DFT results

| compound | space group | functional | remark | calculated band gap [eV] | observed |
|---|---|---|---|---|---|
| Sr2Nb2O7 | Cmc21 | HSE06 | - | 4.20 | band gap 3.9 eV (layered perovskite) |
| Cs2Li2NpSe4 | #12 | HSE06 | - | 2.16 | - |
| Pr2H2I3Br | #156 | HSE06 | 4f levels left out | 3.84 | - |
| PbPd2O4 | #88 | HSE06 | - | 0.00 | - |